Ru(0001) surface with a 1/4 ML p(2×2) oxygen adlayer in hcp hollow sites, Cl atom (bonded to Ta, and to Ru of the surface; one of 2 alike) of intact adsorbed TaCl5, adsorbate coverage of 0.99 per nm² | PBEsol ΔSCF on r2SCAN+rVV10 geometries (remark: its lab check passed, but had no case like this) | Fermi-referenced Cl 2p3/2 XPS binding energy calibrated to a single measured peak 198.84 eV
hydroxylated monoclinic HfO₂(1̄11) surface (2.3 terminal OH/nm², 2.3 bridging OH/nm²), Cl atom (bonded to Hf of the surface; accepting an H bond from O) of reacted SiH3Cl (split into SiH3 (on Hf and O) and Cl (on Hf)), adsorbate coverage of 0.76 per nm² | HSE06 ΔSCF on r2SCAN+rVV10 geometries (remark: its lab check passed, but had no case like this; other products may be lower) | Cl 2p3/2 core ionization energy (relative to the vacuum level of the surface with no adsorbate, calibrated using one experimental peak) 202.77 eV
pristine (0001) facet of α-phase Al₂O₃, Cl atom (in Cl3Ge; bonded to Ge, and to Al of the surface) of reacted GeCl4 (split into Cl3Ge (on Al and O) and Cl (on Al)), adsorbate coverage of 0.73 per nm² | r2SCAN ΔSCF on r2SCAN+rVV10 geometries (remark: its lab check passed, but had no case like this; other products may be lower) | Cl 2p3/2 core ionization energy (relative to the vacuum level of the surface with no adsorbate, calibrated using one experimental peak) 205.74 eV
α-cristobalite SiO2(101) with 4.9 single silanols per nm², Cl atom (bonded to Hf; accepting an H bond from O; Cl-Hf 2.41 Å; one of 2 alike) of intact adsorbed HfCl4, coverage 0.61 per nm² | r2SCAN ΔSCF on r2SCAN+rVV10 geometries (remark: its lab check passed, but had no case like this) | Cl 2p3/2 core ionization energy (relative to the vacuum level of the surface with no adsorbate, calibrated using one experimental peak) 204.42 eV